r2SCAN+rVV10 predicts that Si2Cl6 on Si0.5Ge0.5(100)-(2×1):Cl, one Cl on every dimer atom (coverage 0.82 per nm², intact) (remark: not checked against measurements; one random arrangement of the alloy) has an adsorption energy (negative if bound) of -0.42 eV.
HSE06-D3//r2SCAN+rVV10 predicts that iPrOH adsorbed on bare α-quartz SiO2(0001), closed by siloxane bridges (coverage 0.70 per nm², intact) (remark: not checked against measurements) has an adsorption energy (negative if bound) of -0.35 eV.
RPBE//rev-vdW-DF2 predicts that BH2OC(CH3)(CHC(CH3)(O))/Pt(111) (remark: the same calculation in rev-vdW-DF2 missed its lab check) has an adsorption energy E_ads (negative = bound) of 1.45 eV and a formation energy relative to BH3(g), H2O(g), CH4(g) and H2(g) of 6.09 eV.
optB88-vdW//rev-vdW-DF2 predicts that RhCl(CO)2 on the (111) surface of rhodium precovered with 6.0 chlorine atoms per nm² (1.01 nm² cell) (remark: the same calculation in rev-vdW-DF2 missed its lab check on clean surfaces; an adsorbed state may be short-lived) has an adsorption energy E_ads (negative = bound) of -2.40 eV and a change in adsorption energy relative to the clean surface (positive = weaker binding) of 1.13 eV.
r2SCAN+rVV10 predicts that TiCl4 on clean Ta(110) (coverage 0.81 per nm², intact) (remark: this method missed its lab check) has an adsorption energy (negative if bound) of -4.75 eV.
ωB97M-V//r2SCAN+rVV10 gives WF6 adsorbed on hydroxylated bixbyite Y2O3(111), with 3.1 bridging OH per nm² (coverage 0.52 per nm², intact) (remark: not checked against measurements; a bond of the surface opens) an adsorption energy (negative if bound) of -3.61 eV.
rev-vdW-DF2 gives BH2Cl adsorbed on W(110) (remark: this method missed its lab check) an adsorption energy E_ads (negative = bound) of -2.87 eV and a ΔE_form with BH3, HCl and H2 gases as the energy reference of -3.82 eV.
HSE06-D3//r2SCAN+rVV10 predicts that Hf(NEtMe)4 adsorbed on bare Cu2O(111) (coverage 0.81 per nm², intact) (remark: not checked against measurements) has an adsorption energy (negative if bound) of -4.11 eV.
rev-vdW-DF2//r2SCAN+rVV10 predicts that CO adsorbed at the bare (110) facet of In0.5Ga0.5As (coverage 0.69 per nm², intact) (remark: the same calculation in r2SCAN+rVV10 missed its lab check; the alloy is an ordered stand-in) has an adsorption energy (negative if bound) of -0.34 eV.
RPBE gives H2 adsorbed at the bare (110) facet of RuAl (coverage 1.00 per nm², intact) (remark: the same calculation in r2SCAN+rVV10 missed its lab check; partly dissociated, with a bond stretched by over 18%) an adsorption energy (negative if bound) of -0.58 eV.
rev-vdW-DF2 predicts that Al(C2H5)3 adsorbed on Al-terminated θ-CuAl2(001) precovered with 2.2 acac per nm² (1.83 nm² cell, acac: acetylacetonate) (remark: this method missed its lab check on clean surfaces; the surface itself rearranges; the layer rearranges into a higher form than its reference, and a lower one may exist; the layer has a lower arrangement that the search missed) has an adsorption energy E_ads (negative = bound) of -0.84 eV.
RPBE-D3//r2SCAN+rVV10 gives CH2 on the hydroxylated (0001) face of alpha-phase Al2O3 bearing 15.3 bridging OH nm⁻² (coverage 0.73 per nm², intact) (remark: not checked against measurements; at best metastable, as a reacted form is lower in r2SCAN+rVV10) an adsorption energy (negative if bound) of -1.51 eV.
r2SCAN+rVV10 gives hexafluoroacetylacetone (enol) adsorbed on bare monoclinic WO3(001) (coverage 0.92 per nm², intact) (remark: not checked against measurements) an adsorption energy (negative if bound) of -1.06 eV.
ωB97M-V//r2SCAN+rVV10 gives RuCp2 adsorbed on a free monolayer of WS2 (coverage 0.72 per nm², intact) (remark: not checked against measurements) an adsorption energy (negative if bound) of -0.57 eV.
RPBE//rev-vdW-DF2 gives Ru(EtCp)(dmpd) adsorbed on Ru(0001) precovered with 3.8 NH per nm² (1.59 nm² cell, dmpd: 2,4-dimethylpentadienyl) (remark: the same calculation in rev-vdW-DF2 missed its lab check on clean surfaces) an adsorption energy E_ads (negative = bound) of 1.18 eV and a change in adsorption energy relative to the clean surface (positive = weaker binding) of 0.55 eV.
r2SCAN+rVV10//rev-vdW-DF2 predicts that adsorbed HCN on Si-terminated C54-TiSi2(111) (remark: the same calculation in rev-vdW-DF2 missed its lab check) has an adsorption energy E_ads (negative = bound) of -1.68 eV and a ΔE_form with CH4, NH3 and H2 gases as the energy reference of 1.91 eV.
rev-vdW-DF2 gives AlH(CH3)Br on the Al-terminated (110) surface of Al3Ta (remark: this method missed its lab check) an adsorption energy E_ads (negative = bound) of -2.06 eV and a reaction energy to form it from solid aluminum and gaseous HBr, CH4 and H2 of -2.08 eV.
r2SCAN+rVV10 gives MeOH adsorbed on bare MgO(100) (coverage 0.71 per nm², intact) an adsorption energy (negative if bound) of -0.73 eV.
RPBE-D3//r2SCAN+rVV10 gives RuCp2 adsorbed on Ge(100)-(2×1), with one H on each dimer atom (coverage 0.78 per nm², intact) (remark: not checked against measurements) an adsorption energy (negative if bound) of -0.53 eV.
r2SCAN+rVV10 gives HF adsorbed at the bare (001) face of β-Mo2N (coverage 0.69 per nm², intact) (remark: this method missed its lab check; the surface is metastable, as it has a lower form) an adsorption energy (negative if bound) of -0.54 eV.
RPBE//rev-vdW-DF2 predicts that adsorbed CH3CH(CH3)CH3 on the Al-terminated γ-TiAl(110) surface (remark: the same calculation in rev-vdW-DF2 missed its lab check) has an adsorption energy E_ads (negative = bound) of 0.15 eV and an E_form using CH4 gas and H2 gas as references of 2.52 eV.
vdW-DF2 gives SnCl4 adsorbed on Ir(111)-(2×2)-O with 0.25 ML O in fcc hollows (coverage 0.98 per nm², intact) (remark: not checked against measurements; at best metastable, as a reacted form is lower in r2SCAN+rVV10) an adsorption energy (negative if bound) of -1.66 eV.
vdW-DF2 gives Zr(NMe2)4 adsorbed on Mo(110), with half a layer of O in threefold hollows (2×1) (coverage 0.89 per nm², intact) (remark: not checked against measurements; partly dissociated, with a bond stretched by over 18%) an adsorption energy (negative if bound) of -2.19 eV.
rev-vdW-DF2 gives SiH2I2 adsorbed on the NiSi (010) facet terminated by nickel and silicon (b axis shortest, c axis longest) (remark: this method missed its lab check; some starts fell apart, so it may be short-lived) an adsorption energy E_ads (negative = bound) of -1.30 eV and a ΔE_form with HI, SiH4 and H2 gases as the energy reference of -2.64 eV.